At the LDA level, Ag₂HgPbS₂Te₂ (space group Fmm2, orthorhombic) shows a formation energy from the elements of -0.11 eV/atom. At the LDA level, Cu₂NiSe₂SiTe₂ (space group C2, monoclinic) (remark: doubtful: it includes the strain energy of another functional's geometry) shows a formation energy from the elements of -0.10 eV/atom. According to GAM, ordered ScGa₀.₅Al₁.₅ (space group Pmm2, orthorhombic) has a formation energy from the elements of -0.42 eV/atom. At the MACE-MPA-0 (machine-learned potential) level, CaNi₂PdZn₂ (space group P-3m1, trigonal) shows a formation energy from the elements of -0.27 eV/atom. According to PET-OMat-S (machine-learned potential), CaGe₂MnNi (space group I-4m2, tetragonal) has a formation energy from the elements of -0.45 eV/atom. At the revTPSS level, Pb5CdSe3Te3 (space group P3m1) (remark: doubtful: it includes the strain energy of another functional's geometry) shows a formation energy from the elements of -0.44 eV/atom. According to r2SCAN, KGeP (space group R3m) has a formation energy from the elements of -0.38 eV/atom. At the r²SCAN+SOC level, In4BAs5 (space group Imm2) (remark: doubtful: it includes the strain energy of another functional's geometry) shows a formation energy from the elements of -0.19 eV/atom. According to PBEsol, BePb₂SSe₂ (space group P-3m1, trigonal) has a formation energy from the elements of -0.38 eV/atom. At the HSE06 level, GaLaOSe₂ (space group Pca2₁, orthorhombic) shows a formation energy from the elements of -1.99 eV/atom. At the PET-OMat-S (machine-learned potential) level, Mn8FeCoGa2 (space group P-1) shows a formation energy from the elements of -0.05 eV/atom. At the r2SCAN level, N₂TaY (space group P6₃/mmc, hexagonal) shows a formation energy from the elements of -1.64 eV/atom.